Task: estimate the r2SCAN+rVV10 result for La2Sb (P4/nmm).
Answer: total spin magnetization with SOC 0.77 μB per formula unit

Task: estimate the r2SCAN+rVV10 result for 2H-VTe2 (P6_3/mmc).
Answer: electronic density of states at the Fermi level N(EF) 0.36 per eV per atom